the YFe<sub>2</sub>Si<sub>2</sub>(100) surface (space group No. 139) (7.8 Å film) was studied in PBE (remark: doubtful), where its work function equals 4.36 eV.
The (11-20) surface of TaWN2 (space group P3m1) (7.6 Å film) was studied in LDA, where its work function equals 3.75 eV.
Within PBE, the CrB-type CaSi(001) surface (9.7 Å film) is found to have a work function of 3.42 eV.
Within PBE+D3(BJ), a sheet of HfSnS2Se2 (space group Pm) (1 layer) (remark: doubtful) is found to have a work function of 5.82 eV.
Within PBE, the (100) surface of CoCu (space group C2/m) (20.6 Å film) is found to have a work function of 4.86 eV.
Within WC, a (100) film of NbMo (about 8 Å thick) is found to have a work function of 3.35 eV.
A 2D form of ZrTiSe<sub>2</sub>Te<sub>2</sub> (space group No. 6) (1 layer) was studied in PBE+D3(BJ), where its work function equals 4.94 eV.
The (11-20) surface of Si2CGe (space group R3m) (5.1 Å film) was studied in PBE, where its work function equals 4.78 eV.